First-principles data

We ran r2SCAN on HSE06 geometries on a Ba-for-Hf substitution neighboring a W-for-Hf substitution (BaHf–WHf) in m-HfO2 (charge -1, spin 1/2, about C1 symmetry, nucleus: Ba with 8 O at 2.36 to 3.36 Å, part of the defect, 3.69 Å from the atom with the most spin) (remark: the isotropic part lacks core polarization) and found that its isotropic ¹³⁷Ba hyperfine coupling a is -3.12 MHz and its anisotropic ¹³⁷Ba hyperfine parameter b (A∥ = a + 2b) is -0.89 MHz.
When the band of the Si-O stretch of OH bonded to Si (mixed with the motion of the slab's own bonds; 2 modes per cell) at the reacting site before the step O-HfI3* + H → O-HfI2* + HI (earlier: HfI4 binds at O-H and loses I as HI) on α-cristobalite SiO2(101) surface with 4.9 single silanol groups per nm² (1.6 nm² cell) is calculated with r2SCAN+rVV10 (remark: such values missed their lab check in r2SCAN+rVV10), the harmonic wave number of the lowest-energy mode in the band is 931 cm-1, the harmonic vibrational frequency of the band's highest mode is 959 cm-1, the ω_harm for an E-field along the surface normal is 948 cm-1 and the harmonic vibrational wavenumber for polarisation in the surface plane is 956 cm-1.